Computed values

Calculations on the (101̄0) facet of NaLi₂H₃ (P3̄m1) (film 10.5 angstroms in thickness) with DFT-PBEsol yield an ionization potential of 3.48 eV. With DFT-PBE, we obtain for Ta3B2 (P4/mbm) a ΔEf of -0.67 eV/atom. Calculations on a neutral In vacancy in InGaCuO4 (R3m) (28-atom cell) with DFT-PBE yield a density of states within about 0.4 eV of the Fermi energy of 0.433 states/eV per atom, an electron spin polarization in an energy window around EF of 13.46 %, a total spin moment ms of the cell of 2.364 μB and a largest on-site spin moment of 0.593 μB. With DFT (LDA), we obtain for a two-dimensional crystal of B₃PN₂ a CBM depth below vacuum of 2.91 eV.